When SiMe3(NMe2) adsorbed on a free monolayer of MoS2 (undissociated, 0.72 molecules/nm²) is calculated with r2SCAN+rVV10, the deformation energy of the surface is 0.00 eV, the deformation energy of the adsorbate is 0.01 eV, the interaction energy between the deformed adsorbate and the deformed surface is -0.55 eV and the dispersion component of the adsorption energy from the nonlocal correlation functional is -0.42 eV.
We ran HISS on a N self-interstitial (Nᵢ) in β-Si₃N₄ (spin-polarized, total moment 1 μB at charge state +2 and 0 μB at charge state +1) (remark: from an extrapolated curve; such barriers missed their lab check, and real ones can be far lower) and found that its activation barrier for capture of a hole at charge +1, Marcus model is 0.13 eV.